At the r2SCAN meta-GGA level, TiTa3Al2C2 (space group P3m1) shows a density of electronic states at εF of 0.34 per eV per atom.
At the r2SCAN meta-GGA level, monoclinic As₆La₃Zn₂ (space group C2/m) shows a density of electronic states at εF of 0.10 per eV per atom.
According to r2SCAN meta-GGA, Sc2Zn16Si (space group R3m) has a density of electronic states at εF of 0.24 per eV per atom.
According to r2SCAN meta-GGA, cubic AuCuSb (space group F4̄3m) has a density of electronic states at εF of 0.36 per eV per atom.